[DFT (PBEsol)] ordered Ta0.2Nb0.8N (P-6m2), +2% uniaxial strain along [11-20], other dimensions held: strain-induced change in total energy = 7.470 meV per atom, uniaxial stress (tension positive) = 11.49 GPa
[PBE+D3(BJ)] CuH (P63mc): bulk elastic modulus = 127 GPa; vs experimental value: bulk modulus 72.5 GPa (298 K, DAC XRD compression)